Calculated properties

Within r²SCAN + SOC, TiCoRhZn (space group F-43m) is found to have an anisotropy constant K of -0.46 MJ/m³ and a magnetic anisotropy energy (MAE) of -0.15 meV per magnetic atom.
CoPt₅ (space group Cmmm) was studied in r²SCAN, where its 3d-projected electron count per Co site in the occupied bands equals 7.5, its barycentre of the filled part of the Co 3d band referenced to the Fermi energy equals -2.83 eV, its 5d-projected electron count per Pt site in the occupied bands equals 9.0 and its barycentre of the filled part of the Pt 5d band referenced to the Fermi energy equals -3.53 eV.